Computed values

- CaAlPO (No. 26): r²SCAN (remark: elastically unstable) stiffness matrix element C11 134 GPa, stiffness matrix element C12 70.3 GPa, stiffness matrix element C13 20.4 GPa, stiffness matrix element C22 98.7 GPa, stiffness matrix element C23 40.0 GPa, stiffness matrix element C33 204 GPa
- Zn₂Fe₃RhO₈ (zinc iron rhodium oxide) (No. 166): r2SCAN+U B_0 189 GPa